{"compound": "outward diffusion of N at the Si-terminated C49-TiSi2(021) surface", "system": "axes a < c < b, 1.2 N atoms/nm², from its most stable site 2.37 to 4.73 Å deep to that up to 2.37 Å deep", "method": "r2SCAN+rVV10 + harmonic transition-state theory on rescaled rev-vdW-DF2 geometries and vibrations", "remark": "not checked against measurements; the real surface would probably be partly covered by its own adatoms", "log₁₀(k/s⁻¹) at 200 °C": 1.1, "log₁₀(k/s⁻¹) at 300 °C": 3.2, "log₁₀(k/s⁻¹) at 400 °C": 4.6}
{"compound": "H diffusion into the Mo(111) surface", "system": "H adlayer of 9.7 atoms nm⁻² (5 per cell), least tightly bound atom moving from its most stable site up to 2.15 Å deep into the most stable site between 2.15 and 4.3 Å deep, others staying on the surface, no tunneling", "method": "r2SCAN+rVV10 + harmonic transition-state theory on rescaled rev-vdW-DF2 geometries and vibrations", "remark": "not checked against measurements", "log₁₀(k/s⁻¹) at 200 °C": 11.4, "log₁₀(k/s⁻¹) at 300 °C": 11.7, "log₁₀(k/s⁻¹) at 400 °C": 12.0}
{"compound": "O diffusion into the Ru(10-11) surface", "system": "θ_O = 10.6 nm⁻² (7 atoms/cell), least-bound atom, IS: lowest subsurface minimum at depth ≤ 2.15 Å, FS: lowest minimum at depth 2.15–4.3 Å, rest of the adlayer still adsorbed", "method": "r2SCAN+rVV10 + harmonic transition-state theory on rescaled rev-vdW-DF2 geometries and vibrations", "remark": "not checked against measurements; a host atom moved far off its site", "log₁₀(k/s⁻¹) at 200 °C": -10.6, "log₁₀(k/s⁻¹) at 300 °C": -6.5, "log₁₀(k/s⁻¹) at 400 °C": -3.7}
{"compound": "outward migration of sulfur at Nb(110)", "system": "absorbed S (up to 2.15 Å deep) to adsorbed, each in its lowest-energy site, 1.6 atoms/nm²", "method": "RPBE + harmonic transition-state theory on rescaled rev-vdW-DF2 geometries and vibrations", "remark": "not checked against measurements; a host atom moved far off its site", "log₁₀(k/s⁻¹) at 200 °C": 11.0, "log₁₀(k/s⁻¹) at 300 °C": 11.4, "log₁₀(k/s⁻¹) at 400 °C": 11.7}
{"compound": "O diffusion into the Pd(111) surface", "system": "O overlayer of areal density 5.0 nm⁻² (3 atoms per cell), most weakly held atom penetrating from its optimal site on the surface to its optimal site no more than 2.15 Å beneath it, remainder left adsorbed", "method": "BEEF-vdW + harmonic transition-state theory on rescaled rev-vdW-DF2 geometries and vibrations", "remark": "not checked against measurements", "log₁₀(k/s⁻¹) at 200 °C": 2.7, "log₁₀(k/s⁻¹) at 300 °C": 4.4, "log₁₀(k/s⁻¹) at 400 °C": 5.7}
{"compound": "outward O diffusion step at the TiSi(210) surface terminated by Si and Ti", "system": "axes b < c < a, the most weakly bound atom of an adsorbed layer of 5.1 O atoms/nm² (5 per cell), with the others left on the surface, from its most stable site up to 2.15 Å deep to that on the surface", "method": "r2SCAN+rVV10 + harmonic transition-state theory on rescaled rev-vdW-DF2 geometries and vibrations", "remark": "not checked against measurements; the saddle leads to a state with a displaced host atom", "log₁₀(k/s⁻¹) at 200 °C": 7.3, "log₁₀(k/s⁻¹) at 300 °C": 8.3, "log₁₀(k/s⁻¹) at 400 °C": 9.0}
{"compound": "outward N diffusion step at the NiAl(110) surface terminated by Al and Ni", "system": "N overlayer of areal density 10.0 nm⁻² (7 atoms per cell), most weakly held atom rising from its optimal site 2.15 to 4.3 Å beneath the surface to its optimal site no more than 2.15 Å beneath it, remainder left adsorbed", "method": "r2SCAN+rVV10 + harmonic transition-state theory on rescaled rev-vdW-DF2 geometries and vibrations", "remark": "not checked against measurements; the layer reconstructs the surface, and other reconstructions may be lower", "log₁₀(k/s⁻¹) at 200 °C": 12.6, "log₁₀(k/s⁻¹) at 300 °C": 12.6, "log₁₀(k/s⁻¹) at 400 °C": 12.7}
{"compound": "vitreous LaAlO3", "system": "reaction La-O + H2 → La-H + H-O of one molecule with one La-O bond, at a representative 2.68 Å La–O bond, with the attacked La coordinated by 6 O, and the leaving O by 1 Al and 3 La at 92°, 100° and 141° to that bond", "method": "transition-state theory on r2SCAN+rVV10", "remark": "not checked against measurements; a learned potential made the glass; other bonds change too; the search is unsure in glasses with a metal; the attacked bond doesn't fully break; no tunnelling or back reaction", "intrinsic rate constant at 400 °C with the molecule in place at the bond (log10 of the value in s⁻¹)": 4.5, "lg r at 400 °C (reaction frequency r per bond in s⁻¹, gas uptake equilibrated at 1 bar)": -9.3, "intrinsic rate constant at 900 °C with the molecule in place at the bond (log10 of the value in s⁻¹)": 7.9, "lg r at 900 °C (reaction frequency r per bond in s⁻¹, gas uptake equilibrated at 1 bar)": -2.6}